Computed values

With r2SCAN, we obtain for Co4ZrLu [F-43m, no. 216] a shear elastic modulus of 54.9 GPa and a Young modulus of 146 GPa.